crystal; space group; method; result
NiSn4; Ccce; r2SCAN meta-GGA; "Fermi-level DOS projected onto Ni 3d orbitals (per eV per Ni atom) 0.48; Fermi-level DOS projected onto Sn 5s orbitals (per eV per Sn atom) 0.093; Fermi-level DOS projected onto Sn 5p orbitals (per eV per Sn atom) 0.32"
monoclinic CaSr₂SbO₆; P2₁/c, no. 14; r2SCAN meta-GGA; "Fermi-level DOS projected onto Sr 4d orbitals (per eV per Sr atom) 0.050; Fermi-level DOS projected onto Ca 3d orbitals (per eV per Ca atom) 0.031; Fermi-level DOS projected onto Sb 5s orbitals (per eV per Sb atom) 0.001; Fermi-level DOS projected onto Sb 5p orbitals (per eV per Sb atom) 0.003; Fermi-level DOS projected onto O 2p orbitals (per eV per O atom) 0.70"
rhombohedral Ta₄TiS₁₀; R3m, no. 160; r2SCAN+rVV10; "Fermi-level DOS projected onto Ti 3d orbitals (per eV per Ti atom) 1.17; Fermi-level DOS projected onto Ta 5d orbitals (per eV per Ta atom) 1.24; Fermi-level DOS projected onto S 3p orbitals (per eV per S atom) 0.16"
tetragonal CuZr₄Si; P4/mcc, no. 124; r2SCAN meta-GGA; "Fermi-level DOS projected onto Zr 4d orbitals (per eV per Zr atom) 1.20; Fermi-level DOS projected onto Cu 3d orbitals (per eV per Cu atom) 0.14; Fermi-level DOS projected onto Si 3p orbitals (per eV per Si atom) 0.17"
LaIr3; R-3m; r2SCAN meta-GGA; "Fermi-level DOS projected onto La 5d orbitals (per eV per La atom) 0.27; Fermi-level DOS projected onto La 4f orbitals (per eV per La atom) 0.065; Fermi-level DOS projected onto Ir 5d orbitals (per eV per Ir atom) 0.87"
hexagonal Mo₃KS₃; P6₃/m, no. 176; r2SCAN+rVV10; "Fermi-level DOS projected onto Mo 4d orbitals (per eV per Mo atom) 0.014; Fermi-level DOS projected onto S 3p orbitals (per eV per S atom) 0.002"
trigonal GaAu₃Mg₂; P3̄m1, no. 164; r2SCAN meta-GGA; "Fermi-level DOS projected onto Au 5d orbitals (per eV per Au atom) 0.059; Fermi-level DOS projected onto Ga 4s orbitals (per eV per Ga atom) 0.12; Fermi-level DOS projected onto Ga 4p orbitals (per eV per Ga atom) 0.40"
orthorhombic Au₆Pd₅Mg; Immm, no. 71; r2SCAN meta-GGA; "Fermi-level DOS projected onto Pd 4d orbitals (per eV per Pd atom) 0.29; Fermi-level DOS projected onto Au 5d orbitals (per eV per Au atom) 0.11"
Ba3Rh2Al3; Pnma; r2SCAN meta-GGA; "Fermi-level DOS projected onto Ba 5d orbitals (per eV per Ba atom) 0.54; Fermi-level DOS projected onto Rh 4d orbitals (per eV per Rh atom) 0.31; Fermi-level DOS projected onto Al 3p orbitals (per eV per Al atom) 0.45"
tetragonal AuAgPt₂; P4mm, no. 99; r2SCAN meta-GGA; "Fermi-level DOS projected onto Pt 5d orbitals (per eV per Pt atom) 1.24; Fermi-level DOS projected onto Ag 4d orbitals (per eV per Ag atom) 0.085; Fermi-level DOS projected onto Au 5d orbitals (per eV per Au atom) 0.13"
orthorhombic TiLaAsO₂; Cmcm, no. 63; r2SCAN meta-GGA; "Fermi-level DOS projected onto La 5d orbitals (per eV per La atom) 0.001; Fermi-level DOS projected onto La 4f orbitals (per eV per La atom) 0.001; Fermi-level DOS projected onto Ti 3d orbitals (per eV per Ti atom) 0.019; Fermi-level DOS projected onto As 4s orbitals (per eV per As atom) 0.00; Fermi-level DOS projected onto As 4p orbitals (per eV per As atom) 0.035; Fermi-level DOS projected onto O 2p orbitals (per eV per O atom) 0.002"
tetragonal SnRu₅Mg₂Si₂; P4/mbm, no. 127; r2SCAN meta-GGA; "Fermi-level DOS projected onto Ru 4d orbitals (per eV per Ru atom) 1.00; Fermi-level DOS projected onto Sn 5s orbitals (per eV per Sn atom) 0.018; Fermi-level DOS projected onto Sn 5p orbitals (per eV per Sn atom) 0.20; Fermi-level DOS projected onto Si 3p orbitals (per eV per Si atom) 0.15"